Calculated properties

[ωB97M-V/SMD//B3LYP-D4] the aqueous cleavage of the Ti-O bond of TiF3-OTi(OH)3 (a cluster model of TiO2) by HF2⁻, 3 further explicit waters, etchant at 1 mol/L, a path on which the metal first binds the new group (remark: this method missed its lab check; the metal has fewer neighbors than in many solids, so may react far more easily than its film; the metal may hold too few waters; ωB97M-V's barriers on metals are below measured ones; forms with a further bridge, which can be much lower, were left out): gas-phase electronic component of the free-energy barrier at 25 °C = -79.2 kJ/mol, implicit solvation term in ΔG‡ (25 °C) = 156.8 kJ/mol, contribution of the zero-point energy change to the free energy of activation at 25 °C = -6.4 kJ/mol, thermal enthalpy component of the free energy barrier at 25 °C = -1.6 kJ/mol, contribution of the entropy of activation to ΔG‡ at 25 °C (−TΔS‡) = 0.7 kJ/mol
[ωB97M-V/SMD//B3LYP-D4] Si–P bond cleavage of the SiH2(OH)–PH2 cluster (P-doped Si model) by NH2O⁻ in water, microsolvated by 3 extra waters, 1 mol/L etchant, associative route (remark: this method missed its lab check): gas-phase electronic component of the free-energy barrier at 25 °C = 25.5 kJ/mol, implicit solvation term in ΔG‡ (25 °C) = 6.5 kJ/mol, contribution of the zero-point energy change to the free energy of activation at 25 °C = -2.6 kJ/mol, thermal enthalpy component of the free energy barrier at 25 °C = -3.3 kJ/mol, contribution of the entropy of activation to ΔG‡ at 25 °C (−TΔS‡) = 7.6 kJ/mol
[ωB97M-V/SMD//B3LYP-D4] Si–N bond cleavage by aqueous OH⁻ in the silicon nitride cluster model Si(OH)3-NHSiH3, cluster-continuum, 1 added explicit waters, etchant at 1 M, addition–elimination via an adduct (remark: this method missed its lab check; with so few waters the barrier may be far off; ωB97M-V's Si-N barriers are far below those from measured etch rates): gas-phase electronic component of the free-energy barrier at 25 °C = 34.7 kJ/mol, implicit solvation term in ΔG‡ (25 °C) = 12.9 kJ/mol, contribution of the zero-point energy change to the free energy of activation at 25 °C = -4.1 kJ/mol, thermal enthalpy component of the free energy barrier at 25 °C = -5.5 kJ/mol, contribution of the entropy of activation to ΔG‡ at 25 °C (−TΔS‡) = 13.4 kJ/mol
[ωB97M-V/SMD//B3LYP-D4] acid hydrolysis of the Cd–Se bond in the CdSe cluster model Cd(OH)(H2O)2-SeH by aqueous H3O⁺, microsolvated by 3 additional H2O, c(etchant) = 1 mol/L, bond hydrolysis (remark: this method missed its lab check; a structure keeps a stray imaginary mode; the metal has fewer neighbors than in many solids, so may react far more easily than its film; the metal may hold too few waters; ωB97M-V's barriers on metals are below measured ones): gas-phase electronic component of the free-energy barrier at 25 °C = 92.3 kJ/mol, implicit solvation term in ΔG‡ (25 °C) = -40.7 kJ/mol, contribution of the zero-point energy change to the free energy of activation at 25 °C = -3.7 kJ/mol, thermal enthalpy component of the free energy barrier at 25 °C = -1.3 kJ/mol, contribution of the entropy of activation to ΔG‡ at 25 °C (−TΔS‡) = 2.2 kJ/mol
[ωB97M-V/SMD//B3LYP-D4] rupture of the silicon–carbon bond of the low-k organosilicate model compound Si(OH)3-CH3 by HF in an aqueous medium, microsolvated by 2 extra waters, 1 mol/L etchant, associative route (remark: this method missed its lab check): gas-phase electronic component of the free-energy barrier at 25 °C = 58.1 kJ/mol, implicit solvation term in ΔG‡ (25 °C) = 48.5 kJ/mol, contribution of the zero-point energy change to the free energy of activation at 25 °C = 6.9 kJ/mol, thermal enthalpy component of the free energy barrier at 25 °C = -4.7 kJ/mol, contribution of the entropy of activation to ΔG‡ at 25 °C (−TΔS‡) = 58.9 kJ/mol
[ωB97M-V/SMD//B3LYP-D4] the aqueous cleavage of the Ta-O bond of TaO(OH)2-OTaO(OH)2 (a cluster model of Ta2O5) by acetic acid, 3 further explicit waters, etchant at 1 mol/L, a path on which the metal first binds the new group (remark: this method missed its lab check; the metal has fewer neighbors than in many solids, so may react far more easily than its film; the metal may hold too few waters; ωB97M-V's barriers on metals are below measured ones; forms with a further bridge, which can be much lower, were left out): gas-phase electronic component of the free-energy barrier at 25 °C = 34.2 kJ/mol, implicit solvation term in ΔG‡ (25 °C) = 16.4 kJ/mol, contribution of the zero-point energy change to the free energy of activation at 25 °C = 1.2 kJ/mol, thermal enthalpy component of the free energy barrier at 25 °C = -2.5 kJ/mol, contribution of the entropy of activation to ΔG‡ at 25 °C (−TΔS‡) = 4.1 kJ/mol
[ωB97M-V/SMD//B3LYP-D4] breaking of the silicon-silicon bond in SiH(SiH3)2-SiH3 (a molecular model of silicon) by the HF2⁻ ion in water, microsolvated by 2 extra waters, 1 mol/L etchant, associative route (remark: this method missed its lab check): gas-phase electronic component of the free-energy barrier at 25 °C = 42.6 kJ/mol, implicit solvation term in ΔG‡ (25 °C) = 28.8 kJ/mol, contribution of the zero-point energy change to the free energy of activation at 25 °C = -9.9 kJ/mol, thermal enthalpy component of the free energy barrier at 25 °C = 6.4 kJ/mol, contribution of the entropy of activation to ΔG‡ at 25 °C (−TΔS‡) = 35.2 kJ/mol
[ωB97M-V/SMD//B3LYP-D4] acid hydrolysis of the Si–N bond in the SiCN cluster model SiF3-NHSi(CH3)3 by aqueous H3O⁺, microsolvated by 3 extra waters, 1 mol/L etchant, associative route (remark: this method missed its lab check; probably too high, as the hydronium must stay beside the bond; ωB97M-V's Si-N barriers are far below those from measured etch rates): gas-phase electronic component of the free-energy barrier at 25 °C = 56.4 kJ/mol, implicit solvation term in ΔG‡ (25 °C) = 16.4 kJ/mol, contribution of the zero-point energy change to the free energy of activation at 25 °C = -11.0 kJ/mol, thermal enthalpy component of the free energy barrier at 25 °C = 3.8 kJ/mol, contribution of the entropy of activation to ΔG‡ at 25 °C (−TΔS‡) = -10.8 kJ/mol
[ωB97M-V/SMD//B3LYP-D4] the aqueous cleavage of the Si-O bond of SiH(GeH3)2-OH (a cluster model of SiGe) by HF with H3O⁺, 3 further explicit waters, etchant at 1 mol/L, its parts already together, associative path (remark: this method missed its lab check): gas-phase electronic component of the free-energy barrier at 25 °C = -40.8 kJ/mol, implicit solvation term in ΔG‡ (25 °C) = 30.2 kJ/mol, contribution of the zero-point energy change to the free energy of activation at 25 °C = 3.0 kJ/mol, thermal enthalpy component of the free energy barrier at 25 °C = 2.0 kJ/mol, contribution of the entropy of activation to ΔG‡ at 25 °C (−TΔS‡) = 49.4 kJ/mol
[ωB97M-V/SMD//B3LYP-D4] Si-Br scission by OH⁻ (aq., Si(SiH3)3-Br cluster for post-halogen-etch Si), 6 more waters included explicitly, 1 mol dm⁻³ etchant, proceeds directly with no adduct (remark: this method missed its lab check; rough, as its top isn't a saddle): gas-phase electronic component of the free-energy barrier at 25 °C = -58.3 kJ/mol, implicit solvation term in ΔG‡ (25 °C) = 34.3 kJ/mol, contribution of the zero-point energy change to the free energy of activation at 25 °C = 4.2 kJ/mol, thermal enthalpy component of the free energy barrier at 25 °C = 2.7 kJ/mol, contribution of the entropy of activation to ΔG‡ at 25 °C (−TΔS‡) = 46.8 kJ/mol
[ωB97M-V/SMD//B3LYP-D4] H2SO4-induced splitting of MoO2(OH)-OMoO2OH (MoO3 model cluster) at its Mo–O bond under aqueous conditions, microsolvated by 3 additional H2O, c(preassociated etchant) = 1 mol/L, entering ligand first adds to the metal center (remark: this method missed its lab check; the metal has fewer neighbors than in many solids, so may react far more easily than its film; the metal may hold too few waters; ωB97M-V's barriers on metals are below measured ones; forms with a further bridge, which can be much lower, were left out): gas-phase electronic component of the free-energy barrier at 25 °C = 120.6 kJ/mol, implicit solvation term in ΔG‡ (25 °C) = -77.7 kJ/mol, contribution of the zero-point energy change to the free energy of activation at 25 °C = -3.9 kJ/mol, thermal enthalpy component of the free energy barrier at 25 °C = -1.5 kJ/mol, contribution of the entropy of activation to ΔG‡ at 25 °C (−TΔS‡) = 2.1 kJ/mol
[ωB97M-V/SMD//B3LYP-D4] the aqueous cleavage of the Si-N bond of Si(NH2)F2-N(SiH3)2 (a cluster model of silicon nitride) by H2F3⁻, 3 further explicit waters, etchant at 1 mol/L, associative path (remark: this method missed its lab check; ωB97M-V's Si-N barriers are far below those from measured etch rates): gas-phase electronic component of the free-energy barrier at 25 °C = -58.2 kJ/mol, implicit solvation term in ΔG‡ (25 °C) = 30.8 kJ/mol, contribution of the zero-point energy change to the free energy of activation at 25 °C = 5.0 kJ/mol, thermal enthalpy component of the free energy barrier at 25 °C = -1.8 kJ/mol, contribution of the entropy of activation to ΔG‡ at 25 °C (−TΔS‡) = 59.1 kJ/mol
[ωB97M-V/SMD//B3LYP-D4] reaction of F⁻(aq) with the low-k SiOCH model cluster Si(CH3)(OH)2-OSiH3 that breaks the Si–O bond, microsolvated by 2 extra waters, 1 mol/L etchant, associative route (remark: this method missed its lab check): gas-phase electronic component of the free-energy barrier at 25 °C = -108.1 kJ/mol, implicit solvation term in ΔG‡ (25 °C) = 90.1 kJ/mol, contribution of the zero-point energy change to the free energy of activation at 25 °C = 12.1 kJ/mol, thermal enthalpy component of the free energy barrier at 25 °C = -2.6 kJ/mol, contribution of the entropy of activation to ΔG‡ at 25 °C (−TΔS‡) = 56.1 kJ/mol
[ωB97M-V/SMD//B3LYP-D4] breaking of the silicon-silicon bond in SiF3-SiH(SiH3)2 (a molecular model of silicon) by the OH⁻ ion in water, microsolvated by 3 extra waters, 1 mol/L etchant, associative route (remark: this method missed its lab check): gas-phase electronic component of the free-energy barrier at 25 °C = 10.9 kJ/mol, implicit solvation term in ΔG‡ (25 °C) = 45.8 kJ/mol, contribution of the zero-point energy change to the free energy of activation at 25 °C = -5.9 kJ/mol, thermal enthalpy component of the free energy barrier at 25 °C = -2.5 kJ/mol, contribution of the entropy of activation to ΔG‡ at 25 °C (−TΔS‡) = 5.0 kJ/mol
[ωB97M-V/SMD//B3LYP-D4] aqueous cleavage of the Si-O bond of Si((CH2)3NH2)(OH)2-OSiH3 (a cluster model of a low-k film or a silane's monolayer) by H3PO4, microsolvated by 3 extra waters, 1 mol/L etchant, associative route (remark: this method missed its lab check): gas-phase electronic component of the free-energy barrier at 25 °C = 69.4 kJ/mol, implicit solvation term in ΔG‡ (25 °C) = -10.8 kJ/mol, contribution of the zero-point energy change to the free energy of activation at 25 °C = -9.8 kJ/mol, thermal enthalpy component of the free energy barrier at 25 °C = -2.3 kJ/mol, contribution of the entropy of activation to ΔG‡ at 25 °C (−TΔS‡) = 7.9 kJ/mol
[ωB97M-V/SMD//B3LYP-D4] breaking of the Ga-Sb bond in a cluster model of GaSb, GaCl2(H2O)-SbH2, on reaction with OH⁻ in the aqueous phase, microsolvated by 3 additional H2O, c(etchant) = 1 mol/L, bond hydrolysis (remark: this method missed its lab check; the metal has fewer neighbors than in many solids, so may react far more easily than its film; the metal may hold too few waters; ωB97M-V's barriers on metals are below measured ones): gas-phase electronic component of the free-energy barrier at 25 °C = 87.3 kJ/mol, implicit solvation term in ΔG‡ (25 °C) = 11.8 kJ/mol, contribution of the zero-point energy change to the free energy of activation at 25 °C = -2.3 kJ/mol, thermal enthalpy component of the free energy barrier at 25 °C = -3.5 kJ/mol, contribution of the entropy of activation to ΔG‡ at 25 °C (−TΔS‡) = 5.7 kJ/mol